Calculated properties

compound & symmetry & method & magnetic moment [μ_B/atom] \\
\hline
Nb5Ge3C & P63/mcm & r²SCAN & 0.00 \\